AM05 gives BaSr2CaSe2S2 (space group P2/m) a hole mass (harmonic mean over directions) of 0.453 m_e and an energy of mixing from BaSr2CaSe4 and BaSr2CaS4 in the P2/m structure of 22.61 meV/atom.
PET-OMat-S (machine-learned potential) predicts that Au4Sc (space group I4/m, No. 87) (ε_[110] = +2.4%, uniaxial) (remark: without LO-TO splitting) has a highest zone-center phonon frequency of 208 cm-1.
hybrid DFT (HSE06) gives CuGaSSe (space group I212121, No. 24) a highest zone-centre vibration of the computed cell of 340.6 cm⁻¹.
DFT-LDA gives GeSiSn (space group P3m1, No. 156) (+2% (0001) biaxial strain, out-of-plane dimension fixed) a calculated band gap of 0.00 eV.